At the LAK level, W8AlB3 (P422) (remark: doubtful: it includes the strain energy of another functional's geometry) shows a formation energy referenced to the I4/mcm phases of W2B and W2Al of 44.63 meV per atom.